PBE predicts that β-GaN has a hole effective mass (harmonic mean over directions) of 0.361 m₀. Experimentally, GaN (wurtzite, P63mc) has a hole mass of 0.8 m_e. r²SCAN predicts that Al4AsP3 (Cm) has a hole effective mass (harmonic mean over directions) of 0.341 m₀. PBEsol+D3(BJ) gives 8H-SZn (P6_3mc) a hole effective mass (harmonic mean over directions) of 0.401 m₀. In the lab, SZn (phase not stated) shows a hole mass of 0.57 m_e (weighted average). PBE+D3(BJ) predicts that S5Se3W4 (P3m1) has a hole effective mass (harmonic mean over directions) of 0.838 m₀. PBEsol gives β-NaFeO2-type MgN2Si ((010) plane strained biaxially by +2%) a hole effective mass (harmonic mean over directions) of 1.449 m₀, an E(ε) − E(0) of 7.485 meV per atom and an average in-plane normal stress (+ tensile, − compressive) of 5.664 GPa. LDA gives CO4Si (C222_1) (pressurized to 15 GPa) a hole effective mass (harmonic mean over directions) of 1.643 m₀. PBE gives pyrophanite (MnO3Ti) (shear strain of +1.12% between the [1-100] and [11-20] directions) (remark: doubtful) a hole effective mass (harmonic mean over directions) of 2.839 m₀. PBE gives berlinite AlO4P (pressurized to 20 GPa) a hole effective mass (harmonic mean over directions) of 3.131 m₀. PBE predicts that LiBaLaHf3O9 (P3m1) has a hole effective mass (harmonic mean over directions) of 1.570 m₀. rev-vdW-DF2 predicts that Ge4Se3Te (Pm) ((001) plane strained biaxially by -1.2%) (remark: doubtful: the gap is so narrow that the bands may be inverted) has a hole effective mass (harmonic mean over directions) of 0.258 m₀. PBE predicts that HgS2Zn (Cm) ((001) plane strained biaxially by -0.8%) has a hole effective mass (harmonic mean over directions) of 0.177 m₀, an E(ε) − E(0) of 0.813 meV per atom and an average in-plane normal stress (+ tensile, − compressive) of -0.633 GPa. PBE+D3 predicts that orthorhombic S2Si has a hole effective mass (harmonic mean over directions) of 1.566 m₀. LDA predicts that a free-standing 2D crystal of GeS (in-plane εxx = εyy = -1.2%) has a hole effective mass (harmonic mean over directions) of 0.582 m₀. LDA gives Li2NbO6Ta (R3) a hole effective mass (harmonic mean over directions) of 2.133 m₀. PBEsol gives Cd2S4SeZn3 (R3m) (pressurized to 1 GPa) a hole effective mass (harmonic mean over directions) of 0.303 m₀. PBEsol gives Al2InN3 (Cmc2_1) (+0.75% strain applied along the [001] axis) (remark: doubtful) a hole effective mass (harmonic mean over directions) of 0.672 m₀.